| Compound | Case | Theory | Remark | Initial-state Ga 1s binding-energy shift (relative to its element's mean in the defect-free film) [eV] | Initial-state Ga 1s binding-energy shift (relative to the same atom without the defect) [eV] |
|---|---|---|---|---|---|
| amorphous InGaZnO4 | Ga atom (bonded to 5 O; 3.82 Å from the defect) at an O vacancy (charge 0; the missing O was bonded to 3 In and 1 Zn; nearest metals Zn at 1.6 Å, In at 1.6 Å, In at 2.3 Å, In at 2.5 Å and Ga at 3.6 Å) | r2SCAN | not checked against measurements; a learned potential made the glass; with the core hole its sign may differ | 0.15 | 0.13 |
| amorphous InGaO_x (In/Ga = 3/1) | Ga atom (neighbours O at 1.80, 1.85 and 1.87 Å; H at 1.61 Å; nearest metal In at 3.02 Å; 1.61 Å from the defect) at an O vacancy holding two H (charge 0; as two H on metals; the missing O was bonded to 1 In and 2 Ga; nearest metals Ga at 1.8 Å, In at 2.2 Å, Ga at 2.5 Å, Ga at 2.9 Å and Ga at 3.5 Å) | r2SCAN | not checked against measurements; a learned potential made the glass; with the core hole its sign may differ | 0.24 | 0.61 |
| amorphous In-Ga-Zn oxide (In:Ga:Zn = 4:2:3) | Ga atom (neighbours O at 1.83, 1.84 and 1.87 Å; H at 1.64 Å; nearest metal Ga at 3.18 Å; 1.64 Å from the defect) at an O vacancy holding one H (charge +1; as H on metal; the missing O was bonded to 2 In and 2 Ga; nearest metals Ga at 1.8 Å, Ga at 2.1 Å, In at 2.5 Å, In at 2.5 Å and Zn at 3.2 Å) | r2SCAN | not checked against measurements; a learned potential made the glass; without the cell's charged background, about 0.2 eV higher per unit of positive charge; with the core hole its sign may differ | 0.41 | 0.28 |
| amorphous indium gallium zinc oxide with an atomic ratio of In:Ga:Zn = 1:2:1 | Ga atom (neighbours O at 1.82, 1.85 and 1.86 Å; H at 1.65 Å; nearest metal Ga at 2.98 Å; 1.65 Å from the defect) at an O vacancy holding one H (charge +1; as H on metal; the missing O was bonded to 1 In and 2 Ga; nearest metals Ga at 1.8 Å, In at 1.9 Å, Ga at 2.2 Å, Ga at 3.6 Å and Ga at 3.7 Å) | r2SCAN | not checked against measurements; a learned potential made the glass; includes a lasting rearrangement of the glass; without the cell's charged background, about 0.2 eV higher per unit of positive charge; with the core hole its sign may differ | 0.26 | 0.15 |
| Ga2O3 with an amorphous structure | Ga atom (bonded to 5 O; 3.80 Å from the defect) at an O vacancy holding one H (charge -1; as H on metal; the missing O was bonded to 3 Ga; nearest metals Ga at 1.5 Å, Ga at 1.7 Å, Ga at 2.2 Å, Ga at 2.9 Å and Ga at 3.4 Å) | r2SCAN | not checked against measurements; a learned potential made the glass; metals trap two of the electrons, and in HSE06 such forms are almost never as stable as charge +1; includes a lasting rearrangement of the glass; without the cell's charged background, about 0.2 eV higher per unit of positive charge; with the core hole its sign may differ | -0.28 | -0.16 |
| amorphous indium gallium zinc oxide with an atomic ratio of In:Ga:Zn = 1:3:2 | Ga atom (bonded to 4 O; 2.11 Å from the defect) at an O vacancy holding one H (charge +1; as H on metal; the missing O was bonded to 2 Ga and 1 Zn; nearest metals Ga at 1.7 Å, Zn at 1.9 Å, Ga at 2.1 Å, Ga at 2.9 Å and In at 3.5 Å) | r2SCAN | not checked against measurements; a learned potential made the glass; without the cell's charged background, about 0.2 eV higher per unit of positive charge; with the core hole its sign may differ | -0.05 | 0.06 |